Simulation summary

wurtzite BeO (P63mc), F on O's site next to interstitial H, charge -2, atom: Be with 1 H at 1.40 Å, 3 O at 1.71 to 1.93 Å, 1 F at 1.75 Å and 2 Be at 2.07 to 2.20 Å, 1.4 Å from the defect
functional: r²SCAN ΔSCF
remark: such values missed their lab check, which had only other elements; functionals differ on Be's initial-state shifts
initial-state Be 1s binding-energy shift with respect to the pristine crystal: -1.15 eV
final-state contribution to the Be 1s core-level shift relative to the perfect crystal: -0.91 eV

2H-AlN, Be_Al–C_N center, charge 0, atom: Be with 3 N at 1.72 Å, part of the defect
functional: r²SCAN ΔSCF
remark: such values missed their lab check, which had only other elements; functionals differ on Be's initial-state shifts
initial-state contribution to the Be 1s core-level shift relative to substitutional Be on the Al site in charge state -1: 0.67 eV
final-state contribution to the Be 1s core-level shift relative to Be on the Al site in charge state -1: 0.25 eV